First-principles data

| Formula | Space group | Case | Theory | Remark | Result |
|---|---|---|---|---|---|
| IrCoCu2Al6 | P3m1 | neutral cobalt-site vacancy, 40-atom supercell | HSE | - | density of states within about 0.4 eV of the Fermi level 0.206 states/eV per atom |
| Ag2Cu | P3m1 | cadmium dopant on a silver site (site 3 of 6), substituted fraction x = 1/24 | r2SCAN+SOC | - | density of states within about 0.4 eV of the Fermi level 0.263 states/eV per atom |
| Ir2Si | Pnma | Cu substituting for Si, 1 in 8 | r²SCAN | - | density of states within about 0.4 eV of the Fermi level 0.493 states/eV per atom |
| Ti6Ga2As | P-62m | lithium dopant on a gallium site, 25% Li substitution | WC | - | density of states within about 0.4 eV of the Fermi level 1.069 states/eV per atom |
| CaZnIn | P31m | neutral indium-site vacancy (next to 6 Ca and 3 Zn), 27-atom supercell | HSE | - | density of states within about 0.4 eV of the Fermi level 0.441 states/eV per atom |
| Ti2Sn | I4/mmm | neutral O interstitial, 27-atom cell | r2SCAN+D3(BJ) | - | density of states within about 0.4 eV of the Fermi level 0.822 states/eV per atom |
| Ta2GaC MAX phase | P63/mmc | nickel dopant on a gallium site, substituted fraction x = 1/8 | SOGGA11 | - | density of states within about 0.4 eV of the Fermi level 0.389 states/eV per atom |
| barium hexafluororhodate(IV) | R-3m | - | WC | - | density of states within about 0.4 eV of the Fermi level 0.614 states/eV per atom; spin polarisation near the Fermi level -62.81 %; largest spin moment on one atom 0.625 μB |
| Ta3V8Au | P3m1 | Sc substituting for Ta (next to 3 Au, 1 Ta and 12 V), 16.7% Sc | HSE12 | - | density of states within about 0.4 eV of the Fermi level 0.549 states/eV per atom |
| Nb2Mn3Ge | R-3m | tantalum dopant on a niobium site, 25% Ta substitution | SOGGA | - | density of states within about 0.4 eV of the Fermi level 1.024 states/eV per atom; spin polarisation near the Fermi level 44.11 %; net spin moment of the cell 5.636 μB; largest spin moment on one atom 1.076 μB |
| Cr3MoFe16Rh4 | P-43m | - | r²SCAN | doubtful | density of states within about 0.4 eV of the Fermi level 0.815 states/eV per atom; spin polarisation near the Fermi level 4.45 %; largest spin moment on one atom 3.304 μB; energy of mixing from CrFe4Rh and MoFe4Rh in the F-43m structure -2.676 meV/atom |
| Ti5Ta3C4 | Cm | Si substituting for C (next to 2 Ta and 4 Ti), 1 in 8 | r2SCAN+SOC | - | density of states within about 0.4 eV of the Fermi level 0.610 states/eV per atom |